DFT results

Compound  Symmetry  System  Theory  Electron affinity (EA) [eV]
P<sub>2</sub>PtSi<sub>3</sub>  P1  (20-3) slab, SiP termination above PtSi<sub>2</sub>P, from the bulk band edges  DFT-r2SCAN  4.48
S<sub>4</sub>SnSr<sub>2</sub>  Ama2  (010) slab, a half-occupied layer of Sr termination above S, from the bulk band edges  r2SCAN+rVV10  1.95
BaHfTe<sub>3</sub>  Pnma  (101) slab, a half-occupied layer of Te termination above Ba, from the bulk band edges  r2SCAN+rVV10  4.41
kesterite Cu<sub>2</sub>GeS<sub>4</sub>Zn  -  (112) slab, S (out of 4 S) termination above Cu<sub>2</sub>ZnGe, from the bulk band edges  DFT-HSE06  5.22